DFT-LDA gives the (100) surface of Ga5PAs4 [Imm2] (6.0 Å film) a conduction band minimum below the vacuum level of 5.05 eV.
MS0 gives the orthorhombic Bi<sub>2</sub>SSe<sub>2</sub> (001) surface [No. 62] (11.5 Å thick film) a conduction band minimum below the vacuum level of 4.17 eV.
HSE06 hybrid DFT predicts that the (10-10) surface of RaSr2S3 [P-3m1] (11.3 Å film) has a conduction band minimum below the vacuum level of 2.44 eV.
DFT (PBEsol) gives the monoclinic GaIn<sub>2</sub>ScN<sub>4</sub> (010) surface [No. 12] (6.4 Å thick film) a conduction band minimum below the vacuum level of 4.42 eV.
r²SCAN-L gives the cubic CrNaF<sub>6</sub> (001) surface [No. 225] (8.1 Å thick film) a conduction band minimum below the vacuum level of 7.45 eV.
HSE06+D3 gives a nanosheet of monoclinic SiSSe [No. 14] (1L) a conduction band minimum below the vacuum level of 2.92 eV.
DFT (PBEsol) gives the cubic ReRb<sub>2</sub>Cl<sub>6</sub> (111) surface [No. 225] (23.0 Å thick film) (remark: not the ground state) a conduction band minimum below the vacuum level of 4.28 eV.
r2SCAN meta-GGA gives Te<sub>Se</sub> in a sheet of Ni<sub>2</sub>SeS<sub>3</sub> (1/6 substitution) (remark: doubtful) a conduction band minimum below the vacuum level of 5.13 eV.